crystal; space group; system; method; remark; result
WTiRh6; P-6m2; -; r²SCAN+SOC; -; DOS within ~0.2 eV of EF 0.668 states/eV per atom
LaNiO3; Imma; +2.25% shear, axes [010] and [001]; optB88-vdW; -; DOS within ~0.2 eV of EF 0.312 states/eV per atom
V3S5Se; P3m1; cell parameters taken from Mo3S5Se; rVV10; -; "DOS within ~0.2 eV of EF 0.432 states/eV per atom; spin polarisation near the Fermi level -64.25 %; largest local spin magnetic moment μ_spin 0.830 Bohr magnetons"
ZnPd5Al4; P4/mmm; cell parameters taken from MgPd5Al4; DFT-PBEsol; -; DOS within ~0.2 eV of EF 0.346 states/eV per atom
Ta2MoSi6; C222; -; TPSS; -; DOS within ~0.2 eV of EF 0.320 states/eV per atom
Ti2AlSb3; P-4m2; -; DFT (r2SCAN); -; "DOS within ~0.2 eV of EF 0.451 states/eV per atom; direction-averaged Drude plasma frequency 3.436 eV; free-carrier plasma energy in the ab plane 4.056 eV; Drude plasma frequency for light polarized along c 1.589 eV; orientation-averaged ρλ product 20.61 10⁻¹⁶ Ω m²; resistivity–mean free path product in the basal plane 14.86 10⁻¹⁶ Ω m²"
CuAl4; R-3m; -; DFT (LDA); -; DOS within ~0.2 eV of EF 0.377 states/eV per atom
YNb2Al4; I4/mmm; -; DFT (r2SCAN); -; DOS within ~0.2 eV of EF 0.473 states/eV per atom
TaCu5; P-62m; -; DFT-PBEsol; -; "DOS within ~0.2 eV of EF 0.426 states/eV per atom; G_VRH 60.20 GPa; modulus of elasticity (Hill average) 162.5 GPa; elastic stiffness coefficient c11 294.4 GPa; elastic stiffness coefficient c12 163.8 GPa; elastic stiffness coefficient c13 103.2 GPa"
Ti5Pd; P4/mmm; -; BEEF-vdW; -; DOS within ~0.2 eV of EF 1.304 states/eV per atom
A15 Mo3Ir; -; -; hybrid DFT (HSE06); -; DOS within ~0.2 eV of EF 0.683 states/eV per atom
TaGe2; P6422; cell parameters taken from TaSi2; optB88-vdW; doubtful; DOS within ~0.2 eV of EF 0.349 states/eV per atom
BaInPdCd; R3m; -; optB86b-vdW; -; "DOS within ~0.2 eV of EF 0.657 states/eV per atom; mean magnitude of the group velocity on the Fermi surface 4.229 10⁵ m/s"
SrCd2Ge2; I4/mmm; -; DFT (LDA); -; DOS within ~0.2 eV of EF 0.393 states/eV per atom
Sc2TiAuC; P4/mmm; pressure: 4 GPa; DFT (LDA); -; DOS within ~0.2 eV of EF 0.877 states/eV per atom
Ga2Al2AsN3; P3m1; -; WC; -; DOS within ~0.2 eV of EF 0.157 states/eV per atom